Calculated properties

HSE06 run on c-boron nitride, sulfur–sulfur defect pair (S(N)–S(N)), in its lowest form at each charge (remark: the pair may not be bound; not checked against measurements) finished: relaxation volume at charge +2, Fermi level at the top of the valence band = 18.7 Å^3, defect relaxation volume in charge state +2 at E_F = E_CBM = 19.7 Å^3, minimum dE_f/dε over defect orientations for biaxial tensile strain in the (001) plane, q = +2, E_F at the VBM = -737 meV/%, upper bound over defect orientations of the formation energy change per unit tensile biaxial strain in the (001) plane, charge +2, Fermi level at VBM = -728 meV/%, strain derivative of the defect formation energy for uniaxial stress along [110] (tensile strain positive), charge state +2, E_F at the VBM, minimum over defect orientations = -382 meV/%, strain coefficient of the formation energy (tension positive) for uniaxial loading along [110] with free lateral relaxation, most positive over orientations, charge +2, Fermi level at E_V = -353 meV/%
PBEsol on HSE06 geometries run on wurtzite aluminum nitride (P63mc, no. 186), magnesium–zirconium defect pair (Mg(Al)–Zr(Al)), charge -1, spin 1/2, about Cs symmetry, nucleus: Al with 4 N at 1.87 to 1.88 Å, 2.96 Å from the atom with the most spin, mean of 2 alike finished: ²⁷Al nuclear quadrupole coupling constant (NQCC) = 2.94 MHz, N↑ − N↓ in the atom's Voronoi cell = 0.021 electrons
HSE06 run on complex of one oxygen vacancy and 2 fluorine atoms near the interface of orthorhombic-phase Hf0.5Zr0.5O2(100) on amorphous SiO2, 5.7 Å into the amorphous SiO2 from interface 1 (remark: one site in one model; includes a wider rearrangement of the stack; not checked against measurements) finished: binding energy (positive if bound) relative to 2 free F atoms (Fermi level at the VBM of orthorhombic Hf0.5Zr0.5O2) = 4.94 eV, binding energy (positive if bound) relative to 2 free F atoms (Fermi level at mid-gap of orthorhombic Hf0.5Zr0.5O2) = 10.51 eV
r2SCAN+rVV10 run on HfCp(NMe2)3 adsorbed on bare β-Ga2O3(010), coverage 0.73 per nm², intact (remark: partly dissociated, with a bond stretched by over 18%; the surface is metastable, as it has a lower form; a bond of the surface opens) finished: adsorbate strain energy (distortion/interaction analysis) = 5.54 eV
HSE06 on r2SCAN geometries run on amorphous In-Ga-Zn oxide (In:Ga:Zn = 3:2:1), Zn atom (bonded to 4 O at 1.92 to 2.04 Å), defect-free, quenched sample 7 (remark: such values missed their lab check; a learned potential made the glass) finished: ⁶⁷Zn quadrupolar coupling constant C_Q = 25.2 MHz
r2SCAN run on ZrSi2 (Cmcm), S trapped at a vacancy of Zr, S next to 2 Si and 5 Zr, host Si displaced off the lattice sites (remark: rough, from a coarse k-mesh) finished: trace of the relaxation volume tensor = 2.2 Å^3
RPBE//rev-vdW-DF2 run on Si3H8* → SiH3SiH2* + SiH3* on iPr-amd-precovered (1.3 nm⁻²) Ni/Si-terminated NiSi(111), 1.54 nm² cell, iPr-amd: N,N'-diisopropylacetamidinate (remark: an adsorbed state may be short-lived; only a state on top of the layer, and a chemisorbed one may have been missed; it may split as it lands; the layer rearranges into a higher form than its reference, and a lower one may exist; the reactant is unbound in this method, so this means little) finished: energy barrier for the surface reaction from the adsorbed initial state = 1.89 eV
DD-PBE0 on r2SCAN+rVV10 geometries run on anatase TiO2 co-doped with 4 Zn and 8 Ta on Ti sites per 12 formula units, lowest arrangement found, stress-free, space group P-1 (remark: not checked against measurements) finished: calculated band gap = 4.77 eV
PBEsol ΔSCF on r2SCAN geometries run on non-crystalline HfO2 confined between the (001) faces of two Ti3AlC electrodes, Al atom (bonded to 1 O at 1.82 Å and 8 Ti at 2.70 to 3.16 Å; bonded to the added O; in the electrode's outer plane) at interstitial O (1.8 Å into the amorphous HfO2 from the electrode's outer plane) in a stack (remark: atoms' shifts narrowly missed their lab check; one small model of the interface; the stack's own moments are left out) finished: Al 2p BE (vs. E_F, calibrated to one measured line) = 72.93 eV
r2SCAN run on Cr segregated at the Σ5 (310)[001] symmetric tilt grain boundary in fcc Cu, substituting for Cu 2.1 Å from the boundary plane, one solute atom per 0.81 nm² (remark: this method missed its lab check) finished: E_seg vs. substitutional solute in bulk Cu (E_seg < 0: segregation favored) = -0.06 eV
r2SCAN+rVV10 run on one Br atom on free-standing graphene with a single C vacancy whose 3 rim atoms are replaced by N (remark: r2SCAN+rVV10 missed the one such barrier measured; bonds of the sheet break open; the atom probably desorbs more easily than it passes) finished: E_a for sheet penetration from the landing site = 6.43 eV, E_pen from the most stable site = 6.44 eV
r2SCAN ΔSCF on r2SCAN+rVV10 geometries run on Al2O3(0001) (α phase, clean surface), C atom (bonded to 3 H and F) of intact adsorbed CH3F, coverage 0.73 per nm² (remark: its lab check passed, but had no case like this; less sure, as electrons probably drifted into a level that the hole pulls down) finished: C 1s core-level binding energy (CLBE, from the surface's pre-adsorption vacuum level, aligned to one measured peak) = 293.33 eV
spin-polarized r2SCAN+rVV10 on geometries relaxed without spin run on shorted capacitor of monoclinic (P21/c) Hf0.5Zr0.5O2 (001) between RuAl(110) electrodes, 8 cation planes thick, ordered alloy, clamped to the polar phase's lattice, twofold axis a along the polar phase's long axis, CsCl-type RuAl strained to fit the film, abrupt single-domain model (remark: not checked against measurements) finished: energy relative to the same capacitor with the film in the polar phase = -21 meV per formula unit
r2SCAN run on titanium disilicide (Cmcm, no. 63), V_Si–Ar complex, the lowest of the inequivalent Si sites (remark: not checked against measurements; the lowest interstitial has a host atom off its site, which may take a high barrier to reach; the small cell strains the interstitial, raising its energy; includes the vacancy's move to another kind of site) finished: log10 of the vacancy concentration per host atom required to trap 50% of the Ar at 100 °C = -62.4, log10 of the vacancy concentration per host atom required to trap 50% of the Ar at 400 °C = -34.7, log10 of the vacancy concentration per host atom required to trap 50% of the Ar at 800 °C = -21.9
r2SCAN on r2SCAN+rVV10 geometries run on N in place of O at the 180° domain wall on (010) in polar orthorhombic (Pca21) Hf0.5Zr0.5O2, with the tetragonal pattern kept and the polar layers in register, cations ordered in planes that alternate along c, at -1% biaxial strain across the polar axis, charge -1, defect at (0.25, 0.75, 0.25) of the non-polar parent's cell, 3-fold O site, one defect per 53 Å² of wall, wall moving with oxygen staying in its cation tetrahedron (remark: not checked against measurements) finished: barrier to domain-wall motion in the defect-free reference, same wall area = 0.116 eV
HSE06 on r2SCAN geometries run on amorphous oxide of Ga and Zn in the atomic ratio 1:1, Zn atom (bonded to 4 O at 1.95 to 2.06 Å), defect-free, quenched sample 3 (remark: such values missed their lab check; a learned potential made the glass) finished: ⁶⁷Zn quadrupolar coupling constant C_Q = 21.0 MHz
PW6B95-D3(BJ)//ωB97X-D3(BJ) run on gas-phase reaction Ir(hfac)(CO) + CH3OH → IrH(CH3O)(hfac)(CO), hfac: hexafluoroacetylacetonate (remark: the same calculation in ωB97M-V missed its lab check on activation energies) finished: enthalpy of activation at 298 K (singlet pathway, from separated reactants) = -48.6 kJ mol⁻¹
binary-encounter-Bethe (BEB) theory on G0W0 levels//ωB97X-D3(BJ) run on gaseous Pt(CO)2(thf), name: dicarbonyl(tetrahydrofuran)platinum (remark: not checked against measurements) finished: electron-impact total ionization cross section (TICS) at 70 eV = 26.1 Å², electron-impact total ionization cross section (TICS) at 100 eV = 25.8 Å², electron-impact total ionization cross section (TICS) at 200 eV = 21.1 Å², electron-impact total ionization cross section (TICS) at 500 eV = 12.7 Å², electron-impact total ionization cross section (TICS) at 1000 eV = 7.78 Å²
DD-PBE0 on r2SCAN geometries run on interstitial Ti in amorphous Al2O3, mean over cells' lowest sites (remark: not checked against measurements; a learned potential made the glass; charge or spin leaves the guest in some cells; an electronic state is unsure) finished: (+/2+) charge transition level above the VBM = 5.58 eV, (0/+) charge transition level above the VBM = 5.76 eV
r2SCAN-D4//rev-vdW-DF2 run on solid-state Mn(C11H12N)(CO)3, molecular crystal, space group P-1, 2 formula units per primitive cell (remark: the same calculation in rev-vdW-DF2 missed its lab check on differences between like compounds) finished: electronic energy change on sublimation (no vibrational terms) = 108.4 kJ mol⁻¹, ΔH_subl at T = 298 K = 103.3 kJ mol⁻¹, ΔE_disp (D4 part of the static sublimation energy) = 63.5 kJ mol⁻¹
r2SCAN+rVV10 run on 2-atom Pd nanocluster on adsorbate-free beta-Si3N4(0001), lowest form found, unreacted with the surface (remark: this method missed its lab check; this method wrongly makes the bulk metal magnetic; the surface is metastable, as it has a lower form) finished: E_form per atom (vs. bulk metal) = 0.06 eV
HSE06 ΔSCF on r2SCAN geometries run on amorphous In-Ga-Zn oxide (In:Ga:Zn = 1:3:6), metal with a share of the trapped electrons at an O vacancy holding one H (charge -1; with two electrons trapped on metals) (remark: not checked against measurements; a learned potential made the glass; some sites may ionize in a larger cell; some sites aren't minima in HSE06; some sites include a lasting rearrangement of the glass; most sites are probably less stable than at charge +1) finished: Ga 2p XPS BE shift variability between sites where the probed atom is Ga (1 SD, n = 23) = 0.24 eV
HISS run on near-interface Si vacancy in SiO2/Si0.75Ge0.25(110) with the Si0.75Ge0.25 strained to match Si, 6.5 Å into the Si0.75Ge0.25 from interface 2, at a site bonded to 2 Ge + 2 Si (remark: one site in one model; shallow levels aren't counted) finished: equilibrium charge state with E_F = E_VBM of Si0.75Ge0.25 = 1 e, stable charge state for the Fermi level at the Si0.75Ge0.25 conduction band minimum = -1 e
RPBE run on Ga dangling bond backed by two As atoms and one O atom near the Al2O3 interface with the cation-terminated (001) face of In0.5Ga0.5As, 0.5 Å into the In0.5Ga0.5As from interface 2, the lower cation-terminated (001) face of In0.5Ga0.5As against Al2O3, total charge 0, reaction: Ga-F + H2O → Ga-OH + HF (remark: one path at one site in one model; an end point may not be fully relaxed; more than one step, with one saddle converged; not checked against measurements) finished: relative energy of the transition structure (zero: neutral passivated defect alone + gaseous H2O) = 1.29 eV